First-principles data

RPBE predicts that Ru_6 on NH-terminated TiN(111), NH filling every site of the next N layer (minimum-energy configuration found, non-reacted with the surface) (remark: the same calculation in r2SCAN+rVV10 missed its lab check; the intact adatom is only metastable; rests on an intact structure that is metastable against reacting with the surface; an idealized termination) has an island binding energy per atom with respect to well-separated adatoms (> 0 if bound) of 1.03 eV and a reaction energy for cluster(N) → cluster(N−1) + isolated adatom, all adsorbed of 2.12 eV. rev-vdW-DF2 predicts that Bi_4/1T-PtSe2 (monolayer) (minimum-energy configuration found, non-reacted with the surface) (remark: the same calculation in r2SCAN+rVV10 missed its lab check) has an island binding energy per atom with respect to well-separated adatoms (> 0 if bound) of 1.58 eV, a reaction energy for cluster(N) → cluster(N−1) + isolated adatom, all adsorbed of 2.45 eV, an average energy per atom needed to remove all atoms of the cluster from the surface to vacuum as free atoms of 2.43 eV and a ΔE of fission into supported clusters of size 2 and 2 of 2.46 eV. r2SCAN+rVV10 predicts that Al_5 on clean TiC(100) (minimum-energy configuration found, non-reacted with the surface) (remark: this method missed its lab check; a larger cell may hold a lower, longer shape) has an island binding energy per atom with respect to well-separated adatoms (> 0 if bound) of 0.84 eV, a reaction energy for cluster(N) → cluster(N−1) + isolated adatom, all adsorbed of 0.66 eV, a formation energy per metal atom (reference: bulk metal) of 0.02 eV, an average energy per atom needed to remove all atoms of the cluster from the surface to vacuum as free atoms of 3.71 eV and a ΔE of fission into supported clusters of size 3 and 2 of 2.22 eV. DFT (PBEsol) gives In_2 on clean β-Si3N4(0001) (minimum-energy configuration found, non-reacted with the surface) (remark: the same calculation in r2SCAN+rVV10 missed its lab check; the surface is metastable, as it has a lower form) an island binding energy per atom with respect to well-separated adatoms (> 0 if bound) of 0.43 eV, a reaction energy for cluster(N) → cluster(N−1) + isolated adatom, all adsorbed of 0.85 eV and an average energy per atom needed to remove all atoms of the cluster from the surface to vacuum as free atoms of 3.39 eV. HSE06+D3(BJ)//r2SCAN+rVV10 gives Al_4 on hydroxylated m-HfO2(-111) (2.3 terminal and 2.3 bridging OH groups per nm²) (minimum-energy configuration found, non-reacted with the surface) (remark: the same calculation in r2SCAN+rVV10 missed its lab check) an island binding energy per atom with respect to well-separated adatoms (> 0 if bound) of 0.35 eV and an average energy per atom needed to remove all atoms of the cluster from the surface to vacuum as free atoms of 2.74 eV. RPBE gives a 3-atom Pt cluster on bare C54-TiSi2(001) (putative ground state, reactive adsorption included) (remark: the same calculation in r2SCAN+rVV10 missed its lab check; may include a change of the surface itself; it reacts with the surface, and a lower structure may well be missing; the thin slab distorts; the surface is metastable, as it has a lower form) an island binding energy per atom with respect to well-separated adatoms (> 0 if bound) of 0.22 eV, a formation energy per metal atom (reference: bulk metal) of -1.16 eV and an average energy per atom needed to remove all atoms of the cluster from the surface to vacuum as free atoms of 5.99 eV. r2SCAN+rVV10 predicts that Re_2 on clean RuO2(110) (putative ground state, reactive adsorption included) (remark: this method missed its lab check; it reacts with the surface, and a lower structure may well be missing; the slab's magnetism may be an artefact) has an island binding energy per atom with respect to well-separated adatoms (> 0 if bound) of 0.13 eV, a formation energy per metal atom (reference: bulk metal) of 0.99 eV and an average energy per atom needed to remove all atoms of the cluster from the surface to vacuum as free atoms of 6.97 eV. HSE06+D3(BJ)//r2SCAN+rVV10 predicts that a 2-atom nickel cluster adsorbed on the α-cristobalite SiO2(101) surface bearing 2.4 trimethylsiloxy and 2.4 OH groups per nm² (minimum-energy configuration found, non-reacted with the surface) (remark: the same calculation in r2SCAN+rVV10 missed its lab check; may include a change of the surface itself; an atom lies within the surface; rests on an intact structure that is metastable against reacting with the surface) has an island binding energy per atom with respect to well-separated adatoms (> 0 if bound) of 0.60 eV and a reaction energy for cluster(N) → cluster(N−1) + isolated adatom, all adsorbed of 1.21 eV.